- Al at the Σ11 (113)[1-10] symmetric tilt grain boundary in fcc Ir, substituting for Ir, 1.17 solute atoms per nm²: r2SCAN nearest-neighbor Al-Ir distance (shortest) 2.52 angstrom, Bader charge on the aluminum solute 2.29 e, grain boundary expansion relative to the clean boundary, measured along the boundary normal -0.01 angstrom